First-principles data

Task: estimate the DFT-r2SCAN result for BeSc₄Si₅ (space group #83).
Answer: total magnetic moment per atom 0.00 μ_B/atom

Task: estimate the DFT-r2SCAN result for Ba2Pb2Al2O7 (space group P-3).
Answer: crystal density 6.48 g/cc, formation energy with respect to competing phases -13 meV/atom and E_coh 5.47 eV atom⁻¹

Q: What does DD-r2SCANH with spin-orbit coupling give for La₄N₂S₃ (space group #58)?
A: The DD-r²SCANH direct–fundamental gap difference Eg,dir − Eg is 0.59 eV.

Q: What does r2SCAN+rVV10 give for La₂SrI₆ (space group #69) (spin-restricted)?
A: The E_form is -1.67 eV atom⁻¹.

Q: What does r2SCAN+U+rVV10 give for Fe(OH)₃·H₂O (space group #7)?
A: The E_form is -1.21 eV atom⁻¹.

Q: What does DFT-PBE give for K3BO3 (space group Cmcm)?
A: The crystal density is 2.12 g/cc, the formation energy with respect to competing phases is 24 meV/atom and the E_coh is 4.49 eV atom⁻¹.

Q: What does r2SCAN+rVV10 give for Ni₃NaO₆ (space group #8)?
A: The crystal density is 4.35 g/cc, the formation energy with respect to competing phases is 11 meV/atom and the E_coh is 4.49 eV atom⁻¹.

Task: estimate the HSE06+D3 result for NbLiS₂ (space group #194).
Answer: calculated band gap Eg 1.12 eV

Task: estimate the DFT-r2SCAN result for ZrPb₃S₂ (space group #164).
Answer: crystal density 8.00 g/cc, E_coh 4.22 eV atom⁻¹ and N(EF) 0.465 per eV per atom

Q: What does DFT-r2SCAN give for Mn₃Ca₄O₉ (space group #8)?
A: The crystal density is 4.12 g/cc and the E_coh is 5.39 eV atom⁻¹.

Task: estimate the DFT-PBE result for NaIrO3 (space group Cmcm).
Answer: crystal density 7.50 g/cc, formation energy with respect to competing phases -75 meV/atom, E_coh 4.62 eV atom⁻¹ and N(EF) 0.52 per eV per atom

Task: estimate the diffusion Monte Carlo on cohesion (with LDA's fixed nodes) result for BaSeO4 (space group Pnma).
Answer: E_coh (DMC) 4.47 eV atom⁻¹